## reaction CH2C(O)CHCHCH* + O* → CH2C(O)CHCCH* + OH* on the Mo(110) surface
RPBE//rev-vdW-DF2 results
activation energy E_a (reference: reactants adsorbed separately): 1.70 eV

## reaction Ir(acac)3* + O* → Ir(CH3C(O)CC(CH3)O)(acac)2* + OH* on Ir(111) precovered with 5.0 O per nm², 1.61 nm² cell, acac: acetylacetonate
RPBE//rev-vdW-DF2 results
remark: the barrier may be too high, as the path starts above the reactants' lowest state
activation energy E_a (reference: reactants adsorbed separately): 0.52 eV

## reaction Ru(cymene)(chd)* + O* → Ru(chd)* + cyclo[C(CH(CH3)2)CHCHC(CH3)(O)CHCH]* on Ru(10-15), chd: 1,3-cyclohexadiene, cymene: p-cymene
r2SCAN+rVV10//rev-vdW-DF2 results
remark: the same calculation in rev-vdW-DF2 missed its lab check; the barrier may be far too high, as the path may not begin at the reactant's lowest pose
activation energy E_a (reference: reactants adsorbed separately): 3.10 eV

## the reaction CCCHO* + O* → CCCO* + OH* on Rh(211)
rev-vdW-DF2 results
remark: this method missed its lab check
activation energy E_a (reference: reactants adsorbed separately): 1.19 eV